Calculated properties

## clean TiN(100), reaction Ru(EtCp)(dmpd) → Ru(EtCp)* + dmpd* (Ru(EtCp)(dmpd) = (2,4-dimethylpentadienyl)(ethylcyclopentadienyl)ruthenium) at a full inhibitor layer of bis(dimethylamino)dimethylsilane (bound by SiMe2(NMe2)2 → SiC4H12N* + C2H6N*; 1.1 per nm²), less one molecule per cell,, surface cell area 1.78 nm², p = 10 Pa
transition-state theory on optB88-vdW//r2SCAN+rVV10 results
remark: not checked against measurements; from a constrained structure, not a true saddle; its electronic state is in doubt; with estimated vibrations
log10 of the net rate per site in s⁻¹, ignoring competing reactions (150 °C): -15.5
log10 of the net rate per site in s⁻¹, ignoring competing reactions (250 °C): -12.8
log10 of the net rate per site in s⁻¹, ignoring competing reactions (350 °C): -10.9

## clean Cu(111), reaction [C5H4N]* + HfI4 → I* + [C5H4N]HfI3* at a full inhibitor layer of pyridine (bound by pyridine → C5H4N* + ½ H2; 4.7 per nm²), less one molecule per cell,, surface cell area 1.48 nm², p = 10 Pa
transition-state theory on r2SCAN+rVV10 results
remark: not checked against measurements; a higher saddle may lie on the way; a product has no bond to the surface, and might desorb; the product can fall back, so it assumes a further step that takes 1 s; with estimated vibrations
log10 of the net rate per site in s⁻¹, ignoring competing reactions (150 °C): 4.0
log10 of the net rate per site in s⁻¹, ignoring competing reactions (250 °C): 2.5
log10 of the net rate per site in s⁻¹, ignoring competing reactions (350 °C): -0.2

## amorphous HfO2 with 6.7 OH per nm², reaction C4H9S* + H* → BuSH at a full inhibitor layer of butanethiol (bound by BuSH + OH* → C4H9S* + H2O; 3.3 per nm²), 1.19 nm² cell
transition-state theory on HSE06-D3(BJ)//r2SCAN+rVV10 results
remark: r2SCAN+rVV10 missed its lab check on layers' densities and losses; one patch of a glass that a learned potential made
log10 of the net rate per site in s⁻¹, ignoring competing reactions (150 °C): -11.1
log10 of the net rate per site in s⁻¹, ignoring competing reactions (250 °C): -5.5
log10 of the net rate per site in s⁻¹, ignoring competing reactions (350 °C): -1.8
log10 of the net rate per site in s⁻¹, ignoring competing reactions (450 °C): 0.9

## amorphous Al2O3 with 7.2 OH per nm², reaction MoCl5 → MoCl4* + Cl* at a full inhibitor layer of iodoethane (bound by EtI + H* → C2H5* + HI; 4.5 per nm²), less one molecule per cell,, 1.11 nm² cell, gas at 10 Pa
transition-state theory on r2SCAN+rVV10 results
remark: not checked against measurements; a higher saddle may lie on the way; a product has no bond to the surface, and might desorb; a surface atom is drawn up, over an unknown barrier; an unconfirmed saddle; one patch of a glass that a learned potential made; other bonds change too; the product can fall back, so it assumes a further step that takes 1 s; the slab has a lower form; with estimated vibrations
log10 of the net rate per site in s⁻¹, ignoring competing reactions (250 °C): 1.4
log10 of the net rate per site in s⁻¹, ignoring competing reactions (400 °C): -0.1
log10 of the net rate per site in s⁻¹, ignoring competing reactions (550 °C): -2.6

## amorphous InGaZnO4 with 6.9 OH per nm², reaction HfCl4 → HfCl4* (between the inhibitors) at a full inhibitor layer of (dimethylamino)trimethylsilane (bound by SiMe3(NMe2) + H* → SiC3H9* + C2H7N; 3.4 per nm²), less one molecule per cell,, 1.16 nm² cell, gas at 10 Pa
transition-state theory on rev-vdW-DF2//r2SCAN+rVV10 results
remark: not checked against measurements; from a constrained structure, not a true saddle; one patch of a glass that a learned potential made; the slab has a lower form; the top may be a constrained point on the way into the layer; with estimated vibrations
log10 of the net rate per site in s⁻¹, ignoring competing reactions (150 °C): -1.6
log10 of the net rate per site in s⁻¹, ignoring competing reactions (250 °C): -1.4
log10 of the net rate per site in s⁻¹, ignoring competing reactions (350 °C): -1.3

## clean Ru(0001), reaction benzotriazole → C6H4N3* + H* (by N-H scission), surface cell area 1.01 nm², p = 10 Pa
transition-state theory on optB88-vdW//r2SCAN+rVV10 results
remark: r2SCAN+rVV10 missed its lab check on sticking probabilities; with estimated vibrations
log10 of the net rate per site in s⁻¹, ignoring competing reactions (150 °C): 4.3
log10 of the net rate per site in s⁻¹, ignoring competing reactions (250 °C): 4.3
log10 of the net rate per site in s⁻¹, ignoring competing reactions (350 °C): 4.3
log10 of the net rate per site in s⁻¹, ignoring competing reactions (450 °C): 4.3

## NH2/NH-terminated amorphous Si3N4 (4.3 NH2/nm², 4.3 NH/nm²), reaction N-H* + HfCl4 → N-HfCl3* + HCl at a full inhibitor layer of benzenethiol (bound by PhSH + NH2* → C6H5S* + NH3; 3.4 per nm²), less one molecule per cell,, surface cell area 1.16 nm², p = 10 Pa
transition-state theory on optB88-vdW//r2SCAN+rVV10 results
remark: not checked against measurements; its edge-sharing tetrahedra may be unusually reactive; one patch of a glass that a learned potential made; the slab has a lower form; with estimated vibrations
log10 of the net rate per site in s⁻¹, ignoring competing reactions (150 °C): -5.2
log10 of the net rate per site in s⁻¹, ignoring competing reactions (250 °C): -3.0
log10 of the net rate per site in s⁻¹, ignoring competing reactions (350 °C): -2.8

## bare NiAl(110), reaction RuCp2 → Ru(C5H5)* + C5H5* (RuCp2 = bis(cyclopentadienyl)ruthenium), 0.92 nm² cell, gas at 10 Pa
transition-state theory on rev-vdW-DF2//r2SCAN+rVV10 results
remark: this method missed its lab check on sticking probabilities; a higher saddle may lie on the way; a lower path may exist; other bonds change too; the product can fall back, so it assumes a further step that takes 1 s; the saddle covers only part of the step; with estimated vibrations
log10 of the net rate per site in s⁻¹, ignoring competing reactions (150 °C): -11.5
log10 of the net rate per site in s⁻¹, ignoring competing reactions (250 °C): -9.2
log10 of the net rate per site in s⁻¹, ignoring competing reactions (350 °C): -8.3
log10 of the net rate per site in s⁻¹, ignoring competing reactions (450 °C): -8.8

## clean Mo(110), reaction MoOCl4 → MoOCl3* + Cl*, surface cell area 1.12 nm², p = 10 Pa
transition-state theory on rev-vdW-DF2//r2SCAN+rVV10 results
remark: this method missed its lab check on sticking probabilities; a lower, reacted state exists; an upper limit; no saddle was found
log10 of the net rate per site in s⁻¹, ignoring competing reactions (150 °C): 4.2
log10 of the net rate per site in s⁻¹, ignoring competing reactions (250 °C): 4.2
log10 of the net rate per site in s⁻¹, ignoring competing reactions (350 °C): 4.1
log10 of the net rate per site in s⁻¹, ignoring competing reactions (450 °C): 4.1

## amorphous SiO2 with 4.1 OH per nm², reaction [C2H3O2]* + Ru(cymene)(chd) → [C2H3O2]Ru(cymene)* + chd (Ru(cymene)(chd) = (1,3-cyclohexadiene)(p-cymene)ruthenium) at a full inhibitor layer of acetic acid (bound by AcOH + OH* → C2H3O2* + H2O; 3.4 per nm²), 1.45 nm² cell, gas at 10 Pa
transition-state theory on HSE06-D3(BJ)//r2SCAN+rVV10 results
remark: not checked against measurements; from a constrained structure, not a true saddle; one patch of a glass that a learned potential made; the products lie above the transition state; the slab has a lower form; with estimated vibrations
log10 of the net rate per site in s⁻¹, ignoring competing reactions (150 °C): -35.2
log10 of the net rate per site in s⁻¹, ignoring competing reactions (250 °C): -28.5
log10 of the net rate per site in s⁻¹, ignoring competing reactions (350 °C): -24.0

## a-TiO2 (4.1 OH/nm²), reaction aniline → aniline* (which only swaps a proton with the surface), surface cell area 1.46 nm², p = 10 Pa
transition-state theory on HSE06-D3(BJ)//r2SCAN+rVV10 results
remark: r2SCAN+rVV10 missed its lab check on sticking probabilities; one patch of a glass that a learned potential made; other bonds change too; the product can fall back, so it assumes a further step that takes 1 s; the saddle may be that of another motion; the step only swaps a proton, and leaves the molecule whole; with estimated vibrations
log10 of the net rate per site in s⁻¹, ignoring competing reactions (150 °C): -2.5
log10 of the net rate per site in s⁻¹, ignoring competing reactions (250 °C): -2.4
log10 of the net rate per site in s⁻¹, ignoring competing reactions (350 °C): -4.2
log10 of the net rate per site in s⁻¹, ignoring competing reactions (450 °C): -5.5

## a-Ta2O5 (4.7 OH/nm²), reaction Ru(acac)2(CO)2 → Ru(acac)(CO)2* + acac* (Ru(acac)2(CO)2 = bis(acetylacetonato)dicarbonylruthenium), surface cell area 1.27 nm², p = 10 Pa
transition-state theory on ωB97M-V//r2SCAN+rVV10 results
remark: r2SCAN+rVV10 missed its lab check on sticking probabilities; crowded by its periodic images; from a constrained structure, not a true saddle; one patch of a glass that a learned potential made; the product can fall back, so it assumes a further step that takes 1 s; the slab has a lower form; with estimated vibrations
log10 of the net rate per site in s⁻¹, ignoring competing reactions (150 °C): -15.1
log10 of the net rate per site in s⁻¹, ignoring competing reactions (250 °C): -12.9
log10 of the net rate per site in s⁻¹, ignoring competing reactions (350 °C): -13.5
log10 of the net rate per site in s⁻¹, ignoring competing reactions (450 °C): -14.0